Q: What does harmonic transition-state theory on optB88-vdW//rev-vdW-DF2 give for the elementary step Ni(CH2CHCH2)2* + H* ⟶ Ni(CH2CHCH2)* + CH3CHCH2* on Ni-terminated δ-phase Ni2Si(100) (axes b < a < c) (remark: the same calculation in rev-vdW-DF2 missed its lab check on barriers; the barrier may be far too high, as the path may not begin at the reactant's lowest pose)?
A: The log10 of the forward rate constant in s⁻¹ (200 °C, per site at unit coverages) is 4.5, the log10 of the forward rate constant in s⁻¹ (300 °C, per site at unit coverages) is 6.0 and the log10 of the forward rate constant in s⁻¹ (400 °C, per site at unit coverages) is 7.0.